First-principles data

[PBEsol] TiNbO4 [I-4m2], +1% uniaxial strain along [001]: mean transverse normal strain = -0.262 %